First-principles data

ordered Mg<sub>0.5</sub>Zn<sub>0.5</sub>O (P3m1), +1.6% isotropic strain within the (0001) plane | RPBE | lowest optical phonon at the zone centre (negative if imaginary): 140.6 cm⁻¹
BAlN2 (P3m1) | PBE | lowest optical phonon at the zone centre (negative if imaginary): 160.6 cm⁻¹ | mean electronic relative permittivity: 4.833 | long-wavelength refractive index (mean over directions): 2.198 | birefringence (extraordinary less ordinary index): 0.004
CdHg3S3Se (Amm2) | PBE | lowest optical phonon at the zone centre (negative if imaginary): 22.06 cm⁻¹
In<sub>3</sub>ScAl<sub>2</sub>N<sub>6</sub> (P31m), uniaxial [11-20] strain of -2.4%, laterally clamped | PBE | lowest optical phonon at the zone centre (negative if imaginary): 126.7 cm⁻¹